First-principles data

crystal & system & functional & remark & core-level Al 2p binding energy (from the Fermi level, calibrated to one measured line) [eV] \\
\hline
m-HfO$_2$(010) with TiN(001) top and bottom electrodes and 3.7 additional O atoms per nm² & added Al atom (bonded to 1 O at 1.84 Å and 5 N at 2.03 to 2.28 Å; in the electrode's outer plane) at Al on Ti's site (in the electrode's outer plane) in a stack & LAK ΔSCF on r2SCAN geometries & atoms' shifts narrowly missed their lab check; one small model of the interface; the oxide's binding energies are probably too high & 74.61 \\
amorphous Al$_2$O$_3$ film between (111)-oriented platinum electrodes & Al atom (bonded to 3 O at 1.80 to 1.86 Å and 2 Pt at 2.45 to 2.83 Å; 2.2 Å into the amorphous Al2O3 from the electrode's outer plane) in a stack & r2SCAN ΔSCF & atoms' shifts narrowly missed their lab check; one small model of the interface; the oxide's binding energies are probably too high & 73.62 \\